Calculated properties

Calculations on an interstitial Ag atom in m-zirconium(IV) oxide with r2SCAN with HSE06 band edges (remark: a lower state may be missing; less sure for a partly filled d or f shell; the host's gap may be too narrow) yield a transition level above valence band (+2/+1) of 1.68 eV, a transition level below conduction band (+2/+1) of 3.53 eV, a transition level above valence band (+1/-1) of 4.47 eV and a transition level below conduction band (+1/-1) of 0.73 eV.